the gas-phase dissociative electron attachment e⁻ + BH2(OMe) → BH2 + OCH3⁻ was studied in B2GP-PLYP-D3(BJ)//ωB97X-D3(BJ) (remark: not checked against measurements), where its thermochemical threshold energy at 0 K equals 4.46 eV.
Within harmonic transition-state theory on rev-vdW-DF2, CHOH* dissociation to COH* + H* on Ni-terminated δ-Ni2Si(100) (cell axes ordered b < a < c) (remark: this method missed its lab check on barriers) is found to have a log10 of the forward rate constant in s⁻¹ (200 °C) of 7.2, a log10 of the forward rate constant in s⁻¹ (300 °C) of 8.3, a log10 of the forward rate constant in s⁻¹ (400 °C) of 9.1 and a log10 of the backward rate constant in s⁻¹ (300 °C, per site at unit coverages) of 9.7.
Within transition-state theory on optB88-vdW//r²SCAN+rVV10, the reaction N-H* + HfCp2Me2 → N-Hf(C5H5)2Me* + CH4 (HfCp2Me2 = bis(cyclopentadienyl)dimethylhafnium) at a full inhibitor layer of acetylacetone (enol) (bound by Hacac + NH2* → C5H7O2* + NH3; 3.4 per nm²) on non-crystalline Si3N4 with 4.3 surface NH2 and 4.3 surface NH per square nanometer (A = 1.16 nm², P = 10 Pa) (remark: not checked against measurements; from a constrained structure, not a true saddle; its edge-sharing tetrahedra may be unusually reactive; one patch of a glass that a learned potential made; the final products' energy is unknown; the slab has a lower form; with estimated vibrations) is found to have a log10 of the net rate per site in s⁻¹, ignoring competing reactions (150 °C) of -89.3, a log10 of the net rate per site in s⁻¹, ignoring competing reactions (250 °C) of -72.8 and a log10 of the net rate per site in s⁻¹, ignoring competing reactions (350 °C) of -61.6.
the gas-phase reaction between AlH(CH3)2 and OH yielding AlH(CH2)(CH3) and H2O by abstraction was studied in transition-state theory with Eckart tunneling on r²SCAN-D4//ωB97X-D3(BJ) (remark: in ωB97M-V at 300 °C it's limited by collisions, so only an upper bound; overstated, as the saddle lies below the reactants; the pair may be trapped as a complex), where its log10 of the rate constant in cm³ molecule⁻¹ s⁻¹ (100 °C, high-pressure limit) equals -9.2, its log10 of the rate constant in cm³ molecule⁻¹ s⁻¹ (200 °C, high-pressure limit) equals -9.2, its log10 of the rate constant in cm³ molecule⁻¹ s⁻¹ (300 °C, high-pressure limit) equals -9.1 and its log10 of the rate constant in cm³ molecule⁻¹ s⁻¹ (400 °C, high-pressure limit) equals -9.1.
Within r²SCAN-D4//ωB97X-D3(BJ), the gas-phase ion-pair formation e⁻ + Fe(C4H6)(CO)2 → Fe(C4H6)(CO)⁻ + CO⁺ + e⁻ (ligand: butadiene) (remark: not checked against measurements; a ground state's spin is unsure) is found to have a thermochemical threshold energy at 0 K of 14.42 eV.
the reaction Ru(EtCp)2* + O* → Ru(cyclo[C(CH2CH2)CHCHCHCH])(EtCp)* + OH* on Ru(10-11) was studied in r²SCAN+rVV10//rev-vdW-DF2 (remark: this method puts whole depositions too far uphill), where its reaction energy (each species adsorbed separately) equals -2.14 eV.
Within DFT-HSE06, the H–N complex (H_i–N_O) in monoclinic hafnia (space group No. 14) (charge -1, spin 1/2, on the O site with 3 Hf at a mean 2.08 Å, about C1 symmetry, nucleus: Hf with 7 O at 2.02 to 2.26 Å, 3.31 Å from the atom with the most spin) (remark: this charge is never the stable one) is found to have a net spin on the atom (in its Voronoi cell) of 0.074 electrons, a net p spin on the atom (in its PAW sphere) of 0.001 electrons and a net d spin on the atom (in its PAW sphere) of 0.062 electrons.
Within HSE06 on r²SCAN geometries, an O atom (bonded to 2 In and 1 Ga at 1.78 to 2.12 Å) in amorphous In-Ga-Zn oxide (In:Ga:Zn = 3:1:1) (defect-free, quenched sample 4) (remark: such values missed their lab check; a learned potential made the glass) is found to have a quadrupole coupling C_Q of ¹⁷O of 5.67 MHz.
the gas-phase reaction Ti(N(CH3)2)2Cl2 → Ti(CH3NCH2)Cl2 + HN(CH3)2 was studied in transition-state theory on ωB97M(2)//PBE0-D3(BJ) with Lindemann falloff (remark: the same calculation in ωB97M-V missed its lab check on main-group rates; the saddle lies below the separated products), where its log10 of the rate constant in s⁻¹ (300 °C, in 100 Pa of N2) equals -2.3.
Interstitial Mg in alpha-quartz GeO2 (space group P3121) (with the pure elements as reservoirs) was studied in DFT-HSE06 (remark: a lower state may be missing; not checked against measurements), where its formation energy with Fermi level in mid gap equals -3.31 eV, its most stable charge with Fermi level in mid gap equals 2 e, its formation energy with Fermi level at valence band top (charge +2) equals -9.16 eV and its formation energy with Fermi level at valence band top (charge 0) equals -0.92 eV.
the aqueous reaction CH3COOH + Ga(OH)2(AsH2)(H2O) → Ga(OH)2(OC(O)(CH3))(H2O) + AsH3 (undissociated solutes at 1 mol L⁻¹ in pure water, no explicit solvent molecules) was studied in DLPNO-CCSD(T)/CBS//B3LYP-D4 plus ωB97M-V/SMD solvation (remark: checked against only a few measurements), where its Gibbs energy of reaction at 25 °C equals -13.6 kJ/mol.
Mn in an interstitial position (Mn_i) in tetragonal GeSi3 (space group No. 115) (alloy with ordered site occupancies) was studied in r²SCAN with HSE06 band edges (remark: a lower state may be missing; a charge may not be stable; this method missed its lab check), where its highest stable charge equals 2 e.